1. Ru2VTi (space group P4/mmm): DFT-r2SCAN 400–700 nm absorption cross section per volume of a sphere in water in the small-particle limit 6.7 μm²/μm³, 700–1350 nm absorption cross section per volume of a sphere in water in the small-particle limit 3.6 μm²/μm³
2. NiIn2 (space group Fddd): DFT-r2SCAN 400–700 nm absorption cross section per volume of a sphere in water in the small-particle limit 10 μm²/μm³, 700–1350 nm absorption cross section per volume of a sphere in water in the small-particle limit 5.7 μm²/μm³
3. BiAu6AgBa2 (space group C2/m): DFT-r2SCAN 400–700 nm absorption cross section per volume of a sphere in water in the small-particle limit 23 μm²/μm³, 700–1350 nm absorption cross section per volume of a sphere in water in the small-particle limit 4.5 μm²/μm³
4. SnTaY (space group P4/nmm): DFT-r2SCAN 400–700 nm absorption cross section per volume of a sphere in water in the small-particle limit 14 μm²/μm³, 700–1350 nm absorption cross section per volume of a sphere in water in the small-particle limit 4.8 μm²/μm³
5. Al6Ag5 (space group C2/m): DFT-r2SCAN 400–700 nm absorption cross section per volume of a sphere in water in the small-particle limit 7.3 μm²/μm³, 700–1350 nm absorption cross section per volume of a sphere in water in the small-particle limit 2.0 μm²/μm³
6. PtRh8La3 (space group R-3m): DFT-r2SCAN 400–700 nm absorption cross section per volume of a sphere in water in the small-particle limit 13 μm²/μm³, 700–1350 nm absorption cross section per volume of a sphere in water in the small-particle limit 3.2 μm²/μm³
7. BiY6P2Se3 (space group C2/m): r²SCAN+rVV10 400–700 nm absorption cross section per volume of a sphere in water in the small-particle limit 12 μm²/μm³, 700–1350 nm absorption cross section per volume of a sphere in water in the small-particle limit 18 μm²/μm³
8. CsH2Te (space group Cmcm): r²SCAN+rVV10 400–700 nm absorption cross section per volume of a sphere in water in the small-particle limit 6.0 μm²/μm³, 700–1350 nm absorption cross section per volume of a sphere in water in the small-particle limit 11 μm²/μm³
9. MgInGa6 (space group P4/mmm): DFT-r2SCAN 400–700 nm absorption cross section per volume of a sphere in water in the small-particle limit 2.7 μm²/μm³, 700–1350 nm absorption cross section per volume of a sphere in water in the small-particle limit 0.72 μm²/μm³
10. Ga2Pd9Te (space group P4/mmm): DFT-r2SCAN 400–700 nm absorption cross section per volume of a sphere in water in the small-particle limit 12 μm²/μm³, 700–1350 nm absorption cross section per volume of a sphere in water in the small-particle limit 3.1 μm²/μm³
11. Sn5Ru3Sc2 (space group I-43m): DFT-r2SCAN 400–700 nm absorption cross section per volume of a sphere in water in the small-particle limit 9.4 μm²/μm³, 700–1350 nm absorption cross section per volume of a sphere in water in the small-particle limit 3.5 μm²/μm³
12. Pu2BrF4 (space group R-3m): r²SCAN+U 400–700 nm absorption cross section per volume of a sphere in water in the small-particle limit 1.8 μm²/μm³, 700–1350 nm absorption cross section per volume of a sphere in water in the small-particle limit 0.34 μm²/μm³
13. In12AgLa4 (space group Im-3m): DFT-r2SCAN 400–700 nm absorption cross section per volume of a sphere in water in the small-particle limit 17 μm²/μm³, 700–1350 nm absorption cross section per volume of a sphere in water in the small-particle limit 3.1 μm²/μm³
14. In3BiSe (space group P21/m): r²SCAN+rVV10 400–700 nm absorption cross section per volume of a sphere in water in the small-particle limit 10 μm²/μm³, 700–1350 nm absorption cross section per volume of a sphere in water in the small-particle limit 2.9 μm²/μm³
15. VFeNiGa (space group F-43m): DFT-r2SCAN 400–700 nm absorption cross section per volume of a sphere in water in the small-particle limit 11 μm²/μm³, 700–1350 nm absorption cross section per volume of a sphere in water in the small-particle limit 3.9 μm²/μm³
16. Al3RhLa (space group I4mm): DFT-r2SCAN 400–700 nm absorption cross section per volume of a sphere in water in the small-particle limit 21 μm²/μm³, 700–1350 nm absorption cross section per volume of a sphere in water in the small-particle limit 5.4 μm²/μm³
17. Zn6Au2Y (space group P4/mmm): DFT-r2SCAN 400–700 nm absorption cross section per volume of a sphere in water in the small-particle limit 13 μm²/μm³, 700–1350 nm absorption cross section per volume of a sphere in water in the small-particle limit 3.6 μm²/μm³
18. Ni2NbTi (space group P4/mmm): DFT-r2SCAN 400–700 nm absorption cross section per volume of a sphere in water in the small-particle limit 13 μm²/μm³, 700–1350 nm absorption cross section per volume of a sphere in water in the small-particle limit 4.5 μm²/μm³
19. Si2Te3 (silicon telluride) (space group P-31m): r²SCAN+rVV10 400–700 nm absorption cross section per volume of a sphere in water in the small-particle limit 6.4 μm²/μm³, 700–1350 nm absorption cross section per volume of a sphere in water in the small-particle limit 2.4 μm²/μm³
20. AlZnCu2Sr (space group Imm2): DFT-r2SCAN 400–700 nm absorption cross section per volume of a sphere in water in the small-particle limit 25 μm²/μm³, 700–1350 nm absorption cross section per volume of a sphere in water in the small-particle limit 3.7 μm²/μm³
21. Ru2Sc3Y2 (space group C2/m): DFT-r2SCAN 400–700 nm absorption cross section per volume of a sphere in water in the small-particle limit 13 μm²/μm³, 700–1350 nm absorption cross section per volume of a sphere in water in the small-particle limit 5.7 μm²/μm³
22. IrRh2Mn (space group I4/mmm): DFT-r2SCAN 400–700 nm absorption cross section per volume of a sphere in water in the small-particle limit 7.7 μm²/μm³, 700–1350 nm absorption cross section per volume of a sphere in water in the small-particle limit 2.6 μm²/μm³
23. In4Ru (space group Im-3m): DFT-r2SCAN 400–700 nm absorption cross section per volume of a sphere in water in the small-particle limit 11 μm²/μm³, 700–1350 nm absorption cross section per volume of a sphere in water in the small-particle limit 9.4 μm²/μm³
24. Au2PdMg3Y3 (space group P-62m): DFT-r2SCAN 400–700 nm absorption cross section per volume of a sphere in water in the small-particle limit 27 μm²/μm³, 700–1350 nm absorption cross section per volume of a sphere in water in the small-particle limit 6.3 μm²/μm³